DFT results

According to PET-OMAD-S (machine-learned potential), Hg4Zn2SeS2Te3 in Pm, no. 6 has a highest zone-center phonon frequency of the computed cell of 275.4 1/cm and a ΔE_mix vs. Pm Hg4Zn2Se3Te3 and Pm Hg4Zn2S3Te3 of -1.557 meV per atom. At the GGA-PBE level, Al2SbP in Cm, no. 8 shows a highest zone-center phonon frequency of the computed cell of 410.0 1/cm and a ΔE_mix vs. F-43m AlP and F-43m AlSb of 47.05 meV per atom. At the LDA level, HfZrBr2Cl6 in P1, no. 1 shows a highest zone-center phonon frequency of the computed cell of 402.8 1/cm. At the MACE-MPA-0 (machine-learned potential) level, HfZrNb2O8 in I-42m shows a highest zone-center phonon frequency of the computed cell of 675.0 1/cm and a ΔE_mix vs. P-4m2 ZrNbO4 and P-4m2 HfNbO4 of 0.984 meV per atom. According to GGA-PBEsol, SnSi2Ge3 in Cmc2_1, no. 36 has a highest zone-center phonon frequency of the computed cell of 399.2 1/cm and a ΔE_mix vs. P63mc SiGe and P63mc SnGe of 6.756 meV per atom. According to r2SCAN+D4, wurtzite BP in P63mc has a highest zone-center phonon frequency of the computed cell of 823.7 1/cm. At the r²SCAN level, BaS3 in P-421m shows a highest zone-center phonon frequency of the computed cell of 469.5 1/cm. According to PET-MAD-S 1.6 (machine-learned potential), villiaumite (sodium fluoride) has a highest zone-center phonon frequency of the computed cell of 308.9 1/cm. At the PET-MAD-S 1.6 (machine-learned potential) level, Nb4SiCN2 in I4/mmm, no. 139 shows a highest zone-center phonon frequency of the computed cell of 675.4 1/cm. At the GGA-PBEsol level, Li4BrCl3 in Pm-3m, no. 221 shows a highest zone-center phonon frequency of the computed cell of 307.5 1/cm and a ΔE_mix vs. Fm-3m LiBr and Fm-3m LiCl of 12.24 meV per atom. At the GGA-PBEsol level, zinc-blende CuCl in F-43m shows a highest zone-center phonon frequency of the computed cell of 255.5 1/cm. At the r2SCAN+D3(BJ)-ATM level, La3YAl4O12 in Im-3m, no. 229 shows a highest zone-center phonon frequency of the computed cell of 771.7 1/cm. According to r²SCAN, Ag2BrCl in P-4m2 has a highest zone-center phonon frequency of the computed cell of 189.1 1/cm and a ΔE_mix vs. F-43m AgBr and F-43m AgCl of 1.076 meV per atom. According to GGA-PBE, YSc2AlN4 in Pmmm, no. 47 has a highest zone-center phonon frequency of the computed cell of 622.8 1/cm. At the GGA-PBE level, NaSrPbLaTi4O12 in P-42m, no. 111 shows a highest zone-center phonon frequency of the computed cell of 789.5 1/cm and a harmonic mean of the directional hole effective masses of 1.011 m₀. According to GGA-PBE, KNaBi8O12I2 in Immm, no. 71 has a highest zone-center phonon frequency of the computed cell of 641.9 1/cm. According to GGA-PBE, half-Heusler ZrPdSn has a highest zone-center phonon frequency of the computed cell of 202.0 1/cm. According to LDA, SO3 (sulfuric anhydride) in R-3c, no. 167 has a highest zone-center phonon frequency of the computed cell of 753.5 1/cm. At the GGA-PBEsol level, MgZnSSe in P3m1, no. 156 shows a highest zone-center phonon frequency of the computed cell of 357.3 1/cm. According to GGA-PBE, InAlAsP in Pmn21 has a highest zone-center phonon frequency of the computed cell of 405.1 1/cm. According to GGA-PBEsol, RbSnCl3 (rubidium trichlorostannate) in P2_1/m, no. 11 has a highest zone-center phonon frequency of the computed cell of 273.0 1/cm. According to GGA-PBEsol, Cs3RbCl4 in Pm-3m has a highest zone-center phonon frequency of the computed cell of 117.0 1/cm and a ΔE_mix vs. Fm-3m CsCl and Fm-3m RbCl of 7.627 meV per atom. According to r²SCAN, Al2GaPSb2 in I-4m2, no. 119 has a highest zone-center phonon frequency of the computed cell of 380.8 1/cm. At the bond-order (force field) level, zinc-blende CdSe in F-43m shows a highest zone-center phonon frequency of the computed cell of 227.3 1/cm.